[harmonic transition-state theory on rev-vdW-DF2] reaction Ru(acac)3* + O* → Ru(acac)2* + CH3C(O)2CHC(CH3)O* on Ru(10-15), acac: acetylacetonate (remark: this method missed its lab check on barriers; the saddle is only one stage's, and another may be higher; the barrier may be far too high, as the path may not begin at the reactant's lowest pose; DFT didn't follow the whole path): log10(kf/s⁻¹) at 200 °C, per site at unit coverages = -10.3, log10(kf/s⁻¹) at 300 °C, per site at unit coverages = -6.4, log10(kf/s⁻¹) at 400 °C, per site at unit coverages = -3.7, log10 of the reverse reaction rate per site in s⁻¹ at unit coverages and 300 °C = -12.5